[r2SCAN meta-GGA] F6 Si1 Tl2 in P63mc: magnetic moment = 0.00 μB per atom